First-principles data

Formula & Space group & Functional & Result \\
\hline
orthorhombic boron nitride (BN) & Fmm2 & r2SCAN+rVV10 & mean atoms-in-molecules (AIM) charge on B 2.30 e; mean atoms-in-molecules (AIM) charge on N -2.30 e \\
orthorhombic ordered Cs0.5K0.5C & Pnma & DFT (r2SCAN) & mean atoms-in-molecules (AIM) charge on Cs 0.80 e; mean atoms-in-molecules (AIM) charge on K 0.81 e; mean atoms-in-molecules (AIM) charge on C -0.80 e \\
monoclinic Lu6Ge4O17 & P2/c & DFT (r2SCAN) & mean atoms-in-molecules (AIM) charge on Lu 2.25 e; mean atoms-in-molecules (AIM) charge on Ge 2.48 e; mean atoms-in-molecules (AIM) charge on O -1.38 e \\
orthorhombic Fe4Ni3Pd & Pmma & DFT (r2SCAN) & mean atoms-in-molecules (AIM) charge on Fe 0.38 e; mean atoms-in-molecules (AIM) charge on Ni -0.28 e; mean atoms-in-molecules (AIM) charge on Pd -0.70 e \\
orthorhombic Y3AlC3 & Pmma & r2SCAN+rVV10 & mean atoms-in-molecules (AIM) charge on Y 1.72 e; mean atoms-in-molecules (AIM) charge on Al -0.34 e; mean atoms-in-molecules (AIM) charge on C -1.61 e \\
triclinic C3H4BN2Cl3 & P-1 & r2SCAN+rVV10 & mean atoms-in-molecules (AIM) charge on C 0.64 e; mean atoms-in-molecules (AIM) charge on H 0.25 e; mean atoms-in-molecules (AIM) charge on B 2.13 e; mean atoms-in-molecules (AIM) charge on N -1.45 e; mean atoms-in-molecules (AIM) charge on Cl -0.72 e \\
CaLa7Y4 & P-1 & DFT (r2SCAN) & mean atoms-in-molecules (AIM) charge on Ca 1.03 e; mean atoms-in-molecules (AIM) charge on La -0.14 e; mean atoms-in-molecules (AIM) charge on Y 0.00 e \\
monoclinic Al(SO4)F & C2/c & DFT (r2SCAN) & mean atoms-in-molecules (AIM) charge on Al 2.64 e; mean atoms-in-molecules (AIM) charge on S 4.17 e; mean atoms-in-molecules (AIM) charge on O -1.48 e; mean atoms-in-molecules (AIM) charge on F -0.89 e \\
VInSn4 & P4/mcc & DFT (r2SCAN) & mean atoms-in-molecules (AIM) charge on V 0.58 e; mean atoms-in-molecules (AIM) charge on In 0.12 e; mean atoms-in-molecules (AIM) charge on Sn -0.18 e \\
monoclinic C10H10N4O3 & C2 & r2SCAN+rVV10 & mean atoms-in-molecules (AIM) charge on C 0.47 e; mean atoms-in-molecules (AIM) charge on H 0.24 e; mean atoms-in-molecules (AIM) charge on O -1.23 e; mean atoms-in-molecules (AIM) charge on N -0.85 e \\
tetragonal CrPt9Zn2 & P4/mmm & DFT (r2SCAN) & mean atoms-in-molecules (AIM) charge on Cr 1.22 e; mean atoms-in-molecules (AIM) charge on Pt -0.31 e; mean atoms-in-molecules (AIM) charge on Zn 0.79 e \\
Cs2BeSnTe4 & Fddd & r2SCAN+rVV10 & mean atoms-in-molecules (AIM) charge on Cs 0.80 e; mean atoms-in-molecules (AIM) charge on Be 1.54 e; mean atoms-in-molecules (AIM) charge on Sn 0.84 e; mean atoms-in-molecules (AIM) charge on Te -0.99 e \\
orthorhombic KNa2AgBr4 & Cmcm & r2SCAN+rVV10 & mean atoms-in-molecules (AIM) charge on K 0.85 e; mean atoms-in-molecules (AIM) charge on Na 0.88 e; mean atoms-in-molecules (AIM) charge on Ag 0.41 e; mean atoms-in-molecules (AIM) charge on Br -0.76 e \\
monoclinic Na2Sr3ZrO6 & C2/m & DFT (r2SCAN) & mean atoms-in-molecules (AIM) charge on Na 0.86 e; mean atoms-in-molecules (AIM) charge on Sr 1.52 e; mean atoms-in-molecules (AIM) charge on Zr 2.59 e; mean atoms-in-molecules (AIM) charge on O -1.48 e \\
monoclinic FrBaTaS4 & P21/m & r2SCAN+rVV10 & mean atoms-in-molecules (AIM) charge on Fr 0.85 e; mean atoms-in-molecules (AIM) charge on Ba 1.51 e; mean atoms-in-molecules (AIM) charge on Ta 2.03 e; mean atoms-in-molecules (AIM) charge on S -1.10 e \\
tetragonal HfPd12Sn3 & P4/mmm & DFT (r2SCAN) & mean atoms-in-molecules (AIM) charge on Hf 1.86 e; mean atoms-in-molecules (AIM) charge on Pd -0.37 e; mean atoms-in-molecules (AIM) charge on Sn 0.86 e \\
tetragonal K3UF7 & I41/a & r2SCAN+U & mean atoms-in-molecules (AIM) charge on K 0.90 e; mean atoms-in-molecules (AIM) charge on U 2.84 e; mean atoms-in-molecules (AIM) charge on F -0.79 e \\
PbUO4 & C2/c & DFT (r2SCAN) & mean atoms-in-molecules (AIM) charge on Pb 1.46 e; mean atoms-in-molecules (AIM) charge on U 3.02 e; mean atoms-in-molecules (AIM) charge on O -1.12 e \\
trigonal La2Au6Sn & P-3m1 & DFT (r2SCAN) & mean atoms-in-molecules (AIM) charge on La 1.72 e; mean atoms-in-molecules (AIM) charge on Au -0.66 e; mean atoms-in-molecules (AIM) charge on Sn 0.55 e \\
monoclinic NaCa2ReO6 & P21/c & DFT (r2SCAN) & mean atoms-in-molecules (AIM) charge on Na 0.87 e; mean atoms-in-molecules (AIM) charge on Ca 1.62 e; mean atoms-in-molecules (AIM) charge on Re 3.12 e; mean atoms-in-molecules (AIM) charge on O -1.21 e \\
tetragonal Ca4RhAg & P4/mmm & DFT (r2SCAN) & mean atoms-in-molecules (AIM) charge on Ca 1.22 e; mean atoms-in-molecules (AIM) charge on Rh -2.74 e; mean atoms-in-molecules (AIM) charge on Ag -2.12 e \\
C10H20F2N2O2Si2 & P21/c & r2SCAN+rVV10 & mean atoms-in-molecules (AIM) charge on N -1.31 e; mean atoms-in-molecules (AIM) charge on H 0.04 e; mean atoms-in-molecules (AIM) charge on Si 3.04 e; mean atoms-in-molecules (AIM) charge on C 0.01 e; mean atoms-in-molecules (AIM) charge on O -1.29 e; mean atoms-in-molecules (AIM) charge on F -0.89 e \\
tetragonal Tl3InAt4 & I4/mmm & r2SCAN+rVV10 & mean atoms-in-molecules (AIM) charge on Tl 0.52 e; mean atoms-in-molecules (AIM) charge on In 0.56 e; mean atoms-in-molecules (AIM) charge on At -0.53 e \\
orthorhombic Y4IrGa3 & Pmm2 & DFT (r2SCAN) & mean atoms-in-molecules (AIM) charge on Y 1.59 e; mean atoms-in-molecules (AIM) charge on Ir -2.27 e; mean atoms-in-molecules (AIM) charge on Ga -1.36 e \\